Calculated properties

Calculations on a tetragonal PuOBr(100) slab (#129) (10.1 Å film) with GGA-PBEsol yield a ⟨d<sub>NN</sub>⟩ of 2.494 angstrom, a slab thickness between the outermost nuclei of 7.770 angstrom and a minimum atomic pair distance r<sub>min</sub> of 2.142 angstrom. Calculations on Mg<sub>Zn</sub> (next to 2 Pd and 10 Zn) in tetragonal PdZn<sub>8</sub> (#139) (1 in 24) with r2SCAN meta-GGA yield a N(E) within ~0.4 eV of E<sub>F</sub> of 0.255 states/eV per atom. With r2SCAN meta-GGA, we obtain for a sheet of WTe2 an a of 3.561 angstrom, a ⟨d<sub>NN</sub>⟩ of 2.729 angstrom, a vertical height h between the lowest and highest atoms of 3.588 angstrom and a mean nearest-neighbour (NN) distance of tungsten for a coordination number of 6 of 2.729 angstrom. With GGA-PBEsol, we obtain for Sc<sub>Sr</sub> in perovskite SrHfS<sub>3</sub> (#62) (1 in 8) (remark: doubtful) an energy of substitution of 1.2 eV. With HSE06 hybrid DFT, we obtain for Zn<sub>In</sub> (site 2 of 5) in tetragonal Sr<sub>2</sub>MgIn<sub>7</sub> (#115) (1 in 28) a N(E) within ~0.4 eV of E<sub>F</sub> of 0.246 states/eV per atom. Calculations on monoclinic Ti<sub>8</sub>Al<sub>2</sub>CN<sub>3</sub>O<sub>2</sub> (#8) with r2SCAN meta-GGA yield a mass density of 4.718 g/cm3, a ⟨d<sub>NN</sub>⟩ of 2.182 angstrom, an a of 24.31 angstrom, a b lattice parameter of 2.990 angstrom, a unit cell dimension c of 5.183 angstrom and a conventional unit-cell parameter β of 102.3 °. Calculations on Mo<sub>Al</sub> (next to 6 Al and 8 Ru) in tetragonal Ru<sub>2</sub>Al<sub>3</sub> (#139) (1 in 15) with GGA-PBEsol yield an energy of substitution of 1.2 eV. Calculations on MgZn3Mo4O16 (C2) with HSE06 hybrid DFT yield a calculated electronic band gap of 3.8 eV. Calculations on a neutral Mg vacancy (11-fold site) in Mg5Sn2 (C2/c) (28-atom cell, Mg-rich) with PET-MAD-S 1.6 (machine-learned potential) yield a ΔE<sub>f</sub> of 0.2 eV. Calculations on monoclinic BeZnTeS (#8) with GGA-PBEsol yield a static relative permittivity of 10. With r2SCAN meta-GGA, we obtain for a tetragonal Zn<sub>2</sub>GaPN<sub>4</sub>(100) slab (#82) (11.1 Å film) an E<sub>surf</sub> of 2.9 J m⁻². Calculations on a neutral Y vacancy in Ca2YAg (P4mm) (32-atom cell, from the pure elements) with GGA-PBEsol yield a ΔE<sub>f</sub> of 1.2 eV. Calculations on trigonal Zr<sub>4</sub>CSb<sub>2</sub>As (#164) with PET-OMAD-S (machine-learned potential) (remark: without LO-TO splitting) yield an ω<sub>max</sub>(Γ) of 470 cm⁻¹. With GGA-PBEsol, we obtain for a tetragonal MgCo<sub>3</sub>Al<sub>2</sub>(110) slab (#123) (6.1 Å film) an E<sub>surf</sub> of 2.3 J m⁻². Calculations on B<sub>C</sub> (site 5 of 6) in trigonal TiMo<sub>3</sub>Si<sub>2</sub>C<sub>6</sub> (#156) (1 in 24) with HSE06 hybrid DFT (remark: doubtful: the cells may differ in a second way, such as a distortion that only some of them made, so their differences needn't come from the stated change) yield an energy of substitution of 0.4 eV. Calculations on a Heusler VCo<sub>2</sub>Ga(110) slab (6.0 Å film) with SevenNet-0 (machine-learned potential) yield an E<sub>surf</sub> of 1.7 J m⁻². Calculations on CaRhCoP2 (I-4m2) with optPBE-vdW yield a net magnetization of 0.1 μB/atom. With BEEF-vdW, we obtain for Si<sub>Ge</sub> (next to 4 Ge and 4 Hf) in tetragonal HfAgGe<sub>2</sub> (#129) (1 in 16) (remark: doubtful: it includes the strain energy of another functional's geometry) an energy of substitution of 0.0 eV. Calculations on neutral Vac<sub>B</sub> (site 3 of 6) in trigonal B<sub>3</sub>N<sub>2</sub>As (#156) (48-atom cell) with TM yield a N(E) within ~0.4 eV of E<sub>F</sub> of 0.055 states/eV per atom. Calculations on tetragonal MoGeSi (#129) with HSE06 hybrid DFT yield a N(E) within ~0.2 eV of E<sub>F</sub> of 0.091 states/eV per atom. With r2SCAN meta-GGA, we obtain for a monoclinic Cu<sub>2</sub>HgGeSSe<sub>3</sub>(010) slab (#8) (4.0 Å film) an E<sub>surf</sub> of 0.4 J m⁻². With SevenNet-0 (machine-learned potential), we obtain for Ge substituting for Ga (site 2 of 3) in InGa6P7 (P1) (1 in 12) an energy of substitution of 0.7 eV. Calculations on neutral Cu<sub>Pd</sub> (next to 3 Cu, 5 In and 3 Ni) in trigonal PdNiCuIn<sub>2</sub> (#156) (30-atom cell) with r2SCAN+rVV10 yield a N(E) within ~0.4 eV of E<sub>F</sub> of 0.464 states/eV per atom. With r2SCAN+D3(BJ), we obtain for Pb<sub>Sn</sub> in trigonal SnPt<sub>4</sub>Se<sub>10</sub> (#164) (1 in 4) (remark: doubtful: the average over energy may be far from the value at the Fermi level itself, and can even change the other way) a N(E) within ~0.4 eV of E<sub>F</sub> of 0.143 states/eV per atom. Calculations on Ga<sub>Zn</sub> (site 2 of 3) in orthorhombic Sr<sub>2</sub>Zn<sub>4</sub>AlSn<sub>3</sub> (#21) (1 in 12) with r2SCAN meta-GGA yield a N(E) within ~0.4 eV of E<sub>F</sub> of 0.224 states/eV per atom. Calculations on Y6Bi2SbO6 (Fmmm) with GGA-PBEsol (remark: doubtful: it relaxed to a cell whose proportions differ from the given one's by over 8%) yield an enthalpy of formation of -2.8 eV per atom. Calculations on Sc<sub>Ti</sub> in tetragonal BaTiO<sub>3</sub> (1 in 8) with GGA-PBEsol (remark: doubtful: the moment doesn't fit the electron count, so bands are partly filled on this k-mesh) yield a total spin moment m<sub>s</sub> of the cell of 0.783 μB and a maximum atom-resolved spin moment of 0.057 μB. Calculations on monoclinic ordered Hf<sub>1.5</sub>Zr<sub>0.5</sub>N (#12) with rev-vdW-DF2 yield a N(E) within ~0.4 eV of E<sub>F</sub> of 0.692 states/eV per atom. Calculations on Te<sub>P</sub> (site 1 of 3) in hexagonal Zr<sub>2</sub>Co<sub>12</sub>P<sub>7</sub> (#174) (1 in 14) with GGA-PBEsol (remark: doubtful: the average over energy may be far from the value at the Fermi level itself, and can even change the other way) yield a spin polarization near the Fermi level of -3.65 %. With r2SCAN meta-GGA, we obtain for As<sub>O</sub> (site 1 of 4) in orthorhombic Sr<sub>3</sub>Sn<sub>2</sub>O<sub>7</sub> (#63) (1 in 28) a total spin moment m<sub>s</sub> of the cell of 1 μB and a maximum atom-resolved spin moment of 0.439 μB. With HSE12s, we obtain for cubic Sr<sub>2</sub>RuAlO<sub>6</sub> (#225) (remark: not the ground state) a calculated largest gap near E<sub>F</sub> of 2.129 eV, a calculated energy separation between the highest filled and lowest empty states of 2.129 eV and a maximum atom-resolved spin moment of 2.171 μB. With r2SCAN+D3(BJ)-ATM+SOC, we obtain for tetragonal HfPd<sub>5</sub>In<sub>4</sub> (#123) (remark: doubtful: it includes the strain energy of another functional's geometry) an enthalpy of formation of -0.6 eV per atom.